We ran GGA-PBEsol on Cs3Cu2P2Rb (Pm) (-3.6% equibiaxial strain in (100), other strain components zero) and found that its E(ε) − E(0) is 11.52 meV per atom and its mean in-plane normal stress in the tension-positive convention is -1.849 GPa.
We ran HSE on ordered Ba0.8Ca0.2Te (I4/mmm) and found that its calculated minimum direct band gap is 2.265 eV.
We ran PET-OMat-S (machine-learned potential) on BrCl3K2Pd (Amm2) and found that its E_f is -1.5 eV per atom.
When PtS7SeSn3 (R3m) is calculated with PET-OMat-S (machine-learned potential) (remark: without LO-TO splitting), the top zone-centre optical mode is 324 cm-1.
When InLuMg2Y2 (P-3m1) (+1.5% (0001) biaxial strain) is calculated with r²SCAN, the a-axis lattice constant is 5.379 Å, the cell length c is 6.472 Å, the ρ_calc is 5.287 g/cc, the average nearest-neighbor distance is 3.165 Å, the minimum first-shell distance around Mg is 3.130 Å and the maximum distance from Mg to its first-shell neighbors is 3.820 Å.
When AuC2SiV4 (P-6m2) is calculated with r²SCAN, the ρ_calc is 7.951 g/cc, the average nearest-neighbor distance is 2.175 Å, the a-axis lattice constant is 2.947 Å, the cell length c is 12.57 Å and the mean distance d_avg of the 3 nearest atoms from the V site is 2.014 Å.
When LaNNiSi (P4/nmm) is calculated with PET-OMAD-S (machine-learned potential), the bulk modulus B is 127 GPa.
We ran GGA-PBEsol on LaGaAl (P-6m2) and found that its bulk resistivity at room temperature is 43 μΩ-cm.
We ran r²SCAN on Sr4Bi2O (I4/mmm) and found that its atomic volume is 32 Å^3/atom.
When Ba4ISbTe2 (I4/mmm) is calculated with DD-r2SCANH, the calculated minimum direct band gap is 1.692 eV.
We ran r²SCAN on ordered CaAs0.25P2.75 (P1) (+1% (100) biaxial strain) and found that its maximum distance from Ca to its first-shell neighbors is 3.990 Å and its strain along the (100) plane normal is -0.573 %.
When C3GeSn2 (P3m1) is calculated with r²SCAN, the m_e* is 0.13 m_e.
When Cu3InS2 (C2/m) is calculated with GGA-PBEsol, the atomic volume is 17 Å^3/atom.
We ran vdW-DF-C09 on BaMoO6SrZn (F-43m) and found that its lowest q = 0 optical phonon frequency ν_opt (minus sign if imaginary) is -73.55 cm-1.
When C2F6O6Se2Zn (R-3) is calculated with r2SCAN+D3(BJ), the calculated electronic band gap is 4.1 eV.
When AsCuFSr (P4/nmm) is calculated with HSE, the atomic volume is 18 Å^3/atom.